Simulation summary

electron-attachment-induced fragmentation of vapor-phase NbO(NH2)3 into Nb(NH2)3⁻ and neutral O
functional: B2GP-PLYP-D3(BJ)//ωB97X-D3(BJ)
remark: not checked against measurements; a structure keeps a stray imaginary mode; a ground state's spin is unsure
thermochemical threshold energy at 0 K: 8.00 eV

electron-attachment-induced fragmentation of vapor-phase SiH2FBr into SiH2F⁻ and neutral Br
functional: ωB97M-V//ωB97X-D3(BJ)
remark: not checked against measurements
thermochemical threshold energy at 0 K: 2.57 eV

electron-attachment-induced fragmentation of vapor-phase HOCH2CH2OH into HOCH2CH2O⁻ and neutral H, parent molecule: ethylene glycol
functional: CCSD(T)//ωB97X-D3(BJ)
remark: not checked against measurements
thermochemical threshold energy at 0 K: 2.20 eV

gas-phase ion-pair formation e⁻ + SnH2(thf) → SnH2⁻ + THF⁺ + e⁻, thf: tetrahydrofuran
functional: B2GP-PLYP-D3(BJ)//ωB97X-D3(BJ)
remark: not checked against measurements
thermochemical threshold energy at 0 K: 8.97 eV

the gas-phase dissociative electron attachment e⁻ + LaFCl2 → LaFCl + Cl⁻
functional: CCSD(T)//ωB97X-D3(BJ)
remark: not checked against measurements
thermochemical threshold energy at 0 K: 1.76 eV

the gas-phase dissociative ionization e⁻ + NEt2 → CH3CHNCH2CH3 + H⁺ + 2 e⁻, parent molecule: diethylaminyl radical
functional: r²SCAN-D4//ωB97X-D3(BJ)
remark: not checked against measurements
thermochemical threshold energy at 0 K: 15.04 eV

gas-phase dissociative electron attachment e⁻ + SiH2(OSiMe3) → SiH(OSiMe3)⁻ + H
functional: r²SCAN-D4//ωB97X-D3(BJ)
remark: not checked against measurements
thermochemical threshold energy at 0 K: 1.92 eV

reaction VOBr3(g) + e⁻ → VBr3(g) + O⁻(g)
functional: PBE0-D3(BJ)//ωB97X-D3(BJ)
remark: not checked against measurements; the double hybrid and the other functionals disagree
thermochemical threshold energy at 0 K: 3.89 eV

gas-phase ion-pair formation e⁻ + nHexNH2 → CH3CH2CH2CH2CH2⁻ + CH2NH2⁺ + e⁻, parent molecule: hexylamine
functional: B2GP-PLYP-D3(BJ)//ωB97X-D3(BJ)
remark: not checked against measurements
thermochemical threshold energy at 0 K: 9.72 eV

gas-phase dissociative ionization e⁻ + SiEt2Cl2 → SiEtCl2 + C2H5⁺ + 2 e⁻
functional: PBE0-D3(BJ)//ωB97X-D3(BJ)
remark: not checked against measurements
thermochemical threshold energy at 0 K: 11.80 eV

gas-phase dissociative ionization e⁻ + AlH2(NEtMe2) → AlH2 + NEtMe2⁺ + 2 e⁻
functional: r²SCAN-D4//ωB97X-D3(BJ)
remark: not checked against measurements
thermochemical threshold energy at 0 K: 8.56 eV

gas-phase dissociative electron attachment e⁻ + GeH2(tBu) → GeH(tBu)⁻ + H
functional: CCSD(T)//ωB97X-D3(BJ)
remark: not checked against measurements
thermochemical threshold energy at 0 K: 1.44 eV

gas-phase ion-pair formation e⁻ + Co(MeCp) → Co⁺ + MeCp⁻ + e⁻
functional: ωB97M-V//ωB97X-D3(BJ)
remark: not checked against measurements; unsure, as CCSD(T) disagrees
thermochemical threshold energy at 0 K: 8.57 eV

the gas-phase dissociative ionization e⁻ + SiMe2(vinyl) → SiMe(vinyl)⁺ + CH3 + 2 e⁻
functional: CCSD(T)//ωB97X-D3(BJ)
remark: not checked against measurements
thermochemical threshold energy at 0 K: 10.39 eV

gas-phase dissociative ionization e⁻ + Hdmamp → (CH3)2NCH2C(CH3)2 + OH⁺ + 2 e⁻, parent molecule: 1-dimethylamino-2-methyl-2-propanol
functional: r²SCAN-D4//ωB97X-D3(BJ)
thermochemical threshold energy at 0 K: 16.70 eV

gas-phase ion-pair formation e⁻ + Al(EtCp)Me2 → AlMe2⁺ + EtCp⁻ + e⁻
functional: B2GP-PLYP-D3(BJ)//ωB97X-D3(BJ)
remark: not checked against measurements
thermochemical threshold energy at 0 K: 7.72 eV